Calculated properties

| Crystal | Space group | Functional | Maximum magnetic moment on an individual atom [μB] | Volume magnetization μ_0M [T] | Energy of the lowest non-ferromagnetic order relative to the ferromagnetic state [meV per magnetic atom] |
|---|---|---|---|---|---|
| Li8NbO6 | #2 | r2SCAN+rVV10 | 0.45 | 0.00 | -5 |